Simulation summary

1. indium aluminum chloride InAlCl6 (C2), +1% biaxial strain in the (001) plane: PET-MAD-S 1.6+D3(BJ) (machine-learned potential) atomic volume 24.7 Å^3/atom
2. calcium aluminum sulfide CaAl2S4 (R-3m): rVV10 lowest optical phonon frequency at Γ (imaginary shown as negative) 57.47 cm-1
3. potassium indium iodide K3In2I5 (C2/m): rev-vdW-DF2 (remark: doubtful: it includes the strain energy of another functional's geometry) E_form -1.32 eV per atom
4. indium gallium phosphide InGa2P3 (Cmc21), -2.4% biaxial strain in the (100) plane: mBJ theoretical band gap 1.88 eV